Within r2SCAN meta-GGA, Pt5CdP (P4/mmm) is found to have a cell parameter a of 3.935 Å and a lattice parameter c of 7.099 Å. Within r2SCAN meta-GGA, MgZn3Cd6S2Te8 (P1) is found to have an electron band mass of 0.12 mₑ. Within HSE06 hybrid DFT, a neutral fluorine interstitial (F_i) in scandium sesquitelluride (Immm) (45 atoms per supercell) (remark: doubtful) is found to have a calculated largest gap near EF of 0.553 eV and a calculated E_gap (HOMO-LUMO) of 0.000 eV. The (11-20) face of Sn4GeTe5 (R-3m) (8.8 Å thick film) was studied in r2SCAN meta-GGA, where its E_vac − E_VBM equals 4.49 eV.